| Formula | Space group | Method | Result |
|---|---|---|---|
| Fe4 Mn1 O8 Zn1 | F-43m | r²SCAN+U and HSE06 | max. longitudinal piezo coefficient e 0.15 C/m²; maximum d33 over all directions 0.9 pC/N; highest shear-mode piezoelectric charge coefficient 1.5 pC/N; hydrostatic charge coefficient dh (absolute value) 0.0 pC/N; largest longitudinal piezoelectric voltage constant 6.2 mV m/N; max. thickness-mode k² 0.1 % |
| Ba1 O8 Ta1 V2 | P1 | r²SCAN+U and HSE06 | max. longitudinal piezo coefficient e 2.59 C/m²; hydrostatic charge coefficient dh (absolute value) 4.2 pC/N; largest longitudinal piezoelectric voltage constant 153 mV m/N; max. thickness-mode k² 14.6 %; thin-film piezo coefficient e31f (max.) 4.27 C/m² |
| SrMg3(CO3)4 | R32 | r²SCAN | max. longitudinal piezo coefficient e 0.47 C/m²; maximum d33 over all directions 6.8 pC/N; highest shear-mode piezoelectric charge coefficient 16.1 pC/N; hydrostatic charge coefficient dh (absolute value) 0.0 pC/N; largest longitudinal piezoelectric voltage constant 86.9 mV m/N; max. thickness-mode k² 1.5 % |
| Mg3Si9B36C | R3m | r²SCAN | max. longitudinal piezo coefficient e 1.05 C/m²; maximum d33 over all directions 3.1 pC/N; highest shear-mode piezoelectric charge coefficient 2.7 pC/N; hydrostatic charge coefficient dh (absolute value) 2.6 pC/N; largest longitudinal piezoelectric voltage constant 14.2 mV m/N; max. thickness-mode k² 1.5 % |
| Bi1 O2 S1 Y1 | P3m1 | r²SCAN | max. longitudinal piezo coefficient e 1.27 C/m²; maximum d33 over all directions 9.2 pC/N; highest shear-mode piezoelectric charge coefficient 16.6 pC/N; hydrostatic charge coefficient dh (absolute value) 5.2 pC/N; largest longitudinal piezoelectric voltage constant 35.1 mV m/N; max. thickness-mode k² 3.3 % |
| Be1 S1 | P63mc | r²SCAN | max. longitudinal piezo coefficient e 0.28 C/m²; maximum d33 over all directions 1.6 pC/N; highest shear-mode piezoelectric charge coefficient 2.3 pC/N; hydrostatic charge coefficient dh (absolute value) 0.0 pC/N; largest longitudinal piezoelectric voltage constant 24.5 mV m/N; max. thickness-mode k² 0.6 % |
| Bi1 O19 Ta7 | P-6c2 | r²SCAN | max. longitudinal piezo coefficient e 0.62 C/m²; hydrostatic charge coefficient dh (absolute value) 0.0 pC/N; max. thickness-mode k² 0.4 % |
| Ca1 F1 N1 Sr1 | R3m | r²SCAN | max. longitudinal piezo coefficient e 0.80 C/m²; maximum d33 over all directions 11.9 pC/N; highest shear-mode piezoelectric charge coefficient 22.8 pC/N; hydrostatic charge coefficient dh (absolute value) 4.1 pC/N; largest longitudinal piezoelectric voltage constant 65.1 mV m/N; max. thickness-mode k² 3.4 % |